DFT results

| Formula | Symmetry | System | Functional | Remark | Result |
|---|---|---|---|---|---|
| Y3O3SeF | R-3m | - | r2SCAN+rVV10 | - | mass density 5.34 g/cc; energy relative to the most stable decomposition products 55 meV per atom; E_coh per atom 6.84 eV atom⁻¹ |
| Ag4O4STe | #198 | - | r2SCANh | - | calculated VBM–CBM gap 1.82 eV |
| Be3N3Sc | #194 | - | r2SCAN | - | E_f -1.40 eV atom⁻¹ |
| mullite-type Al4Bi2O9 | - | - | HSE06 with spin-orbit coupling where it matters, over all directions | - | electron effective mass m* 0.66 mₑ |
| K2Sb3Zn3 | #193 | - | r2SCAN+rVV10 | - | elastic shear modulus 10 GPa; Young's modulus 26 GPa |
| NiRh3Al5O | P-4m2 | (001) surface, no spin | r2SCAN | perhaps lowered by a distortion | surface energy σ 1.10 J/m2 |
| BaSrHfSnO6 | F-43m | - | r2SCAN | - | magnetic moment per atom 0.00 μB/atom |
| KBa6Sr8Gd(O2)16 | P1 | - | r2SCAN | - | E_f -2.05 eV atom⁻¹ |
| Co5Mn4Si4 | #215 | - | r2SCAN | - | largest site-resolved magnetic moment 3.22 Bohr magnetons; saturation magnetisation μ_0M_s 0.60 T; absolute spin polarisation at the Fermi level 36 %; energy gain of the FM state over the most stable alternative spin configuration -68 meV per magnetic atom |
| Co2Ta4Se13 | C2/m | - | r2SCAN+rVV10 | - | E_f -0.68 eV atom⁻¹ |
| Cu3Ga8Mg3 | #71 | H at an interstitial site (H_{i}) | r2SCAN | - | binding energy of a single interstitial H atom -0.63 eV; lattice volume expansion due to a single hydrogen interstitial 5.7 Å3; change in the cell's net magnetic moment due to a single hydrogen interstitial 0.00 Bohr magnetons |
| Hf4N5 | #166 | - | r2SCAN | - | magnetic moment per atom 0.00 μB/atom |
| KMg2Al2SbTe4 | C2 | - | r2SCAN+rVV10 | - | mass density 3.80 g/cc; energy relative to the most stable decomposition products 117 meV per atom; E_coh per atom 3.21 eV atom⁻¹ |
| HfNiAs | R3m | compare: structure | RPBE | - | RPBE equilibrium volume 16.46 A^3/atom; RPBE formation energy -0.664 eV atom⁻¹ |
| Au2GaMg | #194 | - | r2SCAN | - | elastic shear modulus 40 GPa; Young's modulus 108 GPa |
| Be4HgTe5 | #119 | - | r2SCAN+rVV10 | - | mass density 5.91 g/cc; energy relative to the most stable decomposition products 34 meV per atom; E_coh per atom 3.25 eV atom⁻¹ |